DFT results

We ran GGA-PBE on cobalt platinum silicide (CoPt3Si4) (Pm) and found that its average of the 10 shortest interatomic distances from the Pt site is 2.658 Å.
When ordered PtGe0.5Si0.5 (P21/m) is calculated with GGA-PBE, the average of the 10 shortest interatomic distances from the Pt site is 2.741 Å.
We ran GGA-PBEsol on CoPt3Ge2Si2 (Pm) and found that its average of the 10 shortest interatomic distances from the Pt site is 2.670 Å.